Simulation summary

| crystal | system | functional | r_min(C–Ta) measured from the solute [Å] | Bader charge of the carbon solute [e] | C solute Voronoi volume [Å³] |
|---|---|---|---|---|---|
| C at the Σ3 (112)[1-10] symmetric tilt grain boundary in bcc Ta | most stable site, one solute atom per 0.80 nm² | r2SCAN | 2.07 | -2.03 | 10.2 |